formula, system, method, remark, F-Ga distance of the newly formed bond in the product [Å], Ti-O distance of the newly formed bond in the product [Å]
clean β-Ga₂O₃(010) surface, "ligand transfer O* + TiF4 → O-TiF3* + F*, which hands F to a top Ga atom (originally bonded to 3 O), A = 1.37 nm² per surface cell", r2SCAN+rVV10, "the surface is metastable, as it has a lower form", 1.74, 1.80